With r2SCAN, we obtain for Sn$_{6}$CdZnTe$_{8}$ [I4/mmm] (remark: doubtful: the cell and its end members may not have kept one structure) a mixing enthalpy with respect to P4/mmm CdSn$_{3}$Te$_{4}$ and P4/mmm ZnSn$_{3}$Te$_{4}$ of -0.244 meV/atom.